Calculated properties

crystal  method  remark  calculated lower sheet's gap [eV]  calculated upper sheet's gap [eV]
PtTe2/HfSeS heterobilayer  HSE06 with r2SCAN's spin-orbit shift  unreliable, as it has next to no gap  1.411  0.646
MoS2/PdSe2 heterobilayer  HSE06 with r2SCAN's spin-orbit shift  -  2.252  2.074
TeO2/phosphorene heterobilayer  HSE06 with r2SCAN's spin-orbit shift  -  1.554  3.665
ZrSeS/antimonene heterobilayer  HSE06 with r2SCAN's spin-orbit shift  unreliable, as it has next to no gap  1.466  1.376
ZrSSe/MoSi2N4 heterobilayer  HSE06 with r2SCAN's spin-orbit shift  -  2.396  1.376
HfS3/GaS heterobilayer  HSE06 with r2SCAN's spin-orbit shift  -  3.297  1.937
Cu2WS4 on PbFI  HSE06 with r2SCAN's spin-orbit shift  -  2.774  2.485
Mo0.75W0.25Se2 on MoSe2  HSE06 with r2SCAN's spin-orbit shift  -  1.795  1.776
Mo0.25W0.75S2/MoTeS heterobilayer  HSE06 with r2SCAN's spin-orbit shift  -  1.490  2.048
MoSi2N4/MoTe2 heterobilayer  HSE06 with r2SCAN's spin-orbit shift  -  1.367  2.396
MoS2/SbI3 heterobilayer  HSE06 with r2SCAN's spin-orbit shift  -  2.416  2.074
MoSeS on WSeTe  HSE06 with r2SCAN's spin-orbit shift  -  1.493  1.938
SnSe2/GeH heterobilayer  HSE06 with r2SCAN's spin-orbit shift  unreliable, as it has next to no gap  1.952  1.452
ZrNI/HfS2 heterobilayer  HSE06 with r2SCAN's spin-orbit shift  -  2.007  1.168
HgI2 on GeI2  HSE06 with r2SCAN's spin-orbit shift  -  2.665  2.560
PtS2/Mo0.75W0.25Se2 heterobilayer  HSE06 with r2SCAN's spin-orbit shift  -  1.776  2.621